Calculated properties

non-crystalline InGaZnO4, In atom (bonded to 5 O; 2.75 Å from the defect) at interstitial H (charge -1; as H on metal; nearest metals In at 1.8 Å, Zn at 2.0 Å, In at 2.2 Å, In at 2.7 Å and Zn at 2.8 Å) | HSE06 on r2SCAN geometries (remark: such values missed their lab check, which had only other elements; a learned potential made the glass; usually not the lowest form at this charge) | C_Q(¹¹⁵In) 295 MHz
a-InGaO (In:Ga = 3:1), In atom (bonded to 6 O; 2.31 Å from the defect) at an O vacancy holding one H (charge +1; as H on metal; the missing O was bonded to 3 In and 1 Ga; nearest metals Ga at 1.8 Å, In at 2.3 Å, In at 2.4 Å, In at 2.8 Å and In at 3.7 Å) | DFT (r2SCAN) (remark: such values missed their lab check, which had only other elements; a learned potential made the glass) | C_Q(¹¹⁵In) -342 MHz | EFG asymmetry parameter η 0.57
amorphous In-Ga-Zn-O (In:Ga:Zn = 2:1:1), In atom (with a share of the trapped electrons; neighbours O at 2.17, 2.18 and 2.44 Å; H at 2.10 Å; nearest metal In at 3.03 Å; 1.89 Å from the defect) at an O vacancy holding one H (charge -1; as H on metal; the missing O was bonded to 2 In and 1 Ga; nearest metals In at 1.9 Å, Ga at 2.1 Å, In at 2.3 Å, Zn at 2.7 Å and Zn at 3.2 Å) | LAK on r2SCAN geometries (remark: such values missed their lab check, which had only other elements; a learned potential made the glass; it may ionize in a larger cell; metals trap two of the electrons, and in HSE06 such forms are almost never as stable as charge +1; the sign means little, as η is near 1) | C_Q(¹¹⁵In) -263 MHz | EFG asymmetry parameter η 0.94
non-crystalline In2O3, In atom (bonded to 5 O; to 6 O without the defect; 2.47 Å from the defect) at an O vacancy holding one H (charge -1; as H on metal; the missing O was bonded to 3 In; nearest metals In at 2.1 Å, In at 2.4 Å, In at 2.5 Å, In at 3.2 Å and In at 3.6 Å) | HSE06 on r2SCAN geometries (remark: such values missed their lab check, which had only other elements; a learned potential made the glass; it may ionize in a larger cell; metals trap two of the electrons, and in HSE06 such forms are almost never as stable as charge +1; includes a lasting rearrangement of the glass; the sign means little, as η is near 1) | C_Q(¹¹⁵In) -251 MHz